Calculated properties

potassium terbium thulium oxide (K$_{2}$TbTmO$_{4}$) (No. 10) by r²SCAN => nearest neighbours (Tm–O) 2.26 Å, nearest neighbours (Tb–O) 2.31 Å, nearest neighbours (K–O) 2.76 Å